ScGeBiTe$_4$, sheet by PBEsol => hole mass (harmonic mean over directions) 0.373 m_e
rhombohedral S, +2.25% biaxial strain in the (0001) plane by rev-vdW-DF2 => hole mass (harmonic mean over directions) 2.216 m_e, energy relative to the unstrained cell 1.811 meV/atom, mean in-plane stress, positive in tension 0.762 GPa
Sr$_2$CaGa$_2$P$_4$ (space group P1), +1% uniaxial strain along [100] by PBEsol => hole mass (harmonic mean over directions) 0.306 m_e, energy relative to the unstrained cell 0.384 meV/atom, uniaxial stress, positive in tension 0.582 GPa
Cs2PbHgCl6 (space group Fm-3m) by MS2 => hole mass (harmonic mean over directions) 0.485 m_e